Si(100)-(2×1), with one H on each dimer atom, reaction Si-H* + VOCl3 → Si-VOCl2* + HCl (ligand exchange on a hydrogen-ended surface), 1.18 nm² cell
functional: RPBE//r²SCAN+rVV10
remark: not checked against measurements
ΔE_ads before reaction (negative if bound): 0.31 eV
energy of reaction between isolated reactants and isolated products: 1.08 eV
pre-desorption reaction energy, from separated reactants to adsorbed products: 1.84 eV

α-cristobalite SiO2(101) with 4.9 Cl per nm², etch step (*O)2SiCl2 + HF(g) → (*O)SiCl2F + *OH (HF breaking the Si-O back bond; once the site has reacted with 1 HCl), 1.63 nm² cell
functional: HSE06-D3(BJ)//r²SCAN+rVV10
remark: not checked against measurements
energy of adsorption before reaction (negative = favourable): -0.18 eV
reaction energy from separated reactants to product: 0.33 eV
energy change on forming the product from the separated reactants at the most favourable site identified: -0.52 eV

GaN(0001) with three F for every four top Ga atoms, ligand transfer F* + TiCl4 → Cl* + TiFCl3, which hands Cl to a top Ga atom (originally bonded to 3 N and 3 F), lateral cell area of 1.40 nm²
functional: r²SCAN+rVV10
remark: not checked against measurements; other bonds change too; the polar slab has an unscreened field
adsorption energy of the reactant in the initial state, negative when bound: -2.59 eV
E_rxn, isolated reactants to isolated products: -0.57 eV
energy of the adsorbed product state with respect to the separated reactants: -2.05 eV
E_des of the gaseous product: 1.49 eV

clean InAs (111)B substrate with the (2×2) surface structure, reaction PH3(g) → PH2* + H* (dissociative adsorption) at two atoms of one trimer (bare As and bare As), 1.92 nm² slab cell
functional: HSE06-D3(BJ)//r²SCAN+rVV10
remark: not checked against measurements
ΔE_ads before reaction (negative if bound): -0.46 eV